Calculations on the recoil ejection of Cl from the surface of Cl-modified Mo(100) (1.3 Cl nm⁻² added to the bare surface) (T = 0 K, cell area A = 0.79 nm², outward recoil ⊥ surface, outermost Cl bound to 2 substrate Mo atoms) with r²SCAN molecular dynamics (remark: this method missed its lab check on differences between elements' cohesive energies; the fragment may still share charge with the slab where its flight was stopped; from the kinematics of one elastic head-on hit from behind, so not a sputtering threshold) yield a minimum He ion energy to give the threshold recoil of 13.0 eV, a minimum Ne ion energy to give the threshold recoil of 5.13 eV, a minimum Ar ion energy to give the threshold recoil of 4.76 eV, a minimum Kr ion energy to give the threshold recoil of 5.67 eV, a minimum Xe ion energy to give the threshold recoil of 7.08 eV and a minimum electron energy to give the threshold recoil of 71.6 keV.

With r²SCAN molecular dynamics, we obtain for the recoil ejection of S from the surface of reconstructed m-HfO2(001), clean until 0.9 O per nm² were replaced by S (T = 0 K, cell area A = 1.06 nm², outward recoil ⊥ surface, outermost S bound to 3 substrate Hf atoms) (remark: not checked against measurements; from the kinematics of one elastic head-on hit from behind, so not a sputtering threshold) a minimum He ion energy to give the threshold recoil of 21.0 eV, a minimum Ne ion energy to give the threshold recoil of 8.75 eV, a minimum Ar ion energy to give the threshold recoil of 8.40 eV, a minimum Kr ion energy to give the threshold recoil of 10.4 eV, a minimum Xe ion energy to give the threshold recoil of 13.2 eV and a minimum electron energy to give the threshold recoil of 110 keV.